Calculated properties

adsorbed H atom on the Si-terminated (112) surface of tetragonal MoSi2 carrying 2.4 preadsorbed (CH3)3CN per nm², simulation cell of 1.65 nm² in the surface plane | rev-vdW-DF2 (remark: this method missed its lab check on clean surfaces; the clean surface's cell may differ in width) | change in adsorbate binding energy from the clean surface (positive = weakened, negative = strengthened): -0.09 eV